DFT results

Calculations on Ge2BiSbTe5 [Cm] (-1.5% biaxial strain in the (001) plane) with r2SCAN yield a V/N of 32.1 A^3/atom.